L12 Ni3Si, neutral B interstitial, supercell size: 32 atoms / TPSS / electronic density of states near the Fermi level (within about 0.4 eV): 0.477 states/eV per atom
SrPbO3 (No. 74) / SevenNet-0 (machine-learned potential) / polycrystalline shear modulus in the Voigt-Reuss-Hill approximation: 41.93 GPa / Hill-averaged Young's modulus: 110.6 GPa / highest Γ-point phonon frequency of the simulation cell: 566.9 cm⁻¹ / Voigt-Reuss-Hill Poisson ratio ν_VRH: 0.319 / isotropic aggregate VP: 4.632 km s⁻¹ / polycrystalline transverse sound velocity: 2.388 km s⁻¹